DFT results

When Zr3Ag4Zn2 (space group Cccm) is calculated with r²SCAN, the unscreened plasma energy of free electrons is 3.92 eV, the least unscreened plasma energy over polarisations is 2.29 eV, the lowest plasmon is 13.31 eV, the plasmonic quality −ε1/ε2 at 633 nm is 0.33, the sunlight absorbed by an opaque piece is 36 % and the daylight through a 10 nm film is 15 %.